{"compound": "Cu(P(CH3)3)(acac) adsorbed on Al-terminated θ-CuAl2(001) precovered with 16.4 H per nm²", "system": "1.83 nm² cell, acac: acetylacetonate", "method": "rev-vdW-DF2", "remark": "the surface itself rearranges; a bond is so stretched that an adsorbate may be little more than its pieces; the layer rearranges into a higher form than its reference, and a lower one may exist; an adsorbed state may be short-lived; it may split as it lands; may include a further rebuilding of the surface", "shortest copper-copper bond from adsorbate to surface [Å]": 2.48, "shortest Cu–Al bond length between adsorbate and surface [Å]": 2.52, "shortest C–Al bond length between adsorbate and surface [Å]": 2.06, "shortest O–Al bond length between adsorbate and surface [Å]": 1.82, "max. C-C bond length (adsorbate) [Å]": 1.52, "longest C–O bond in the adsorbed species [Å]": 1.55}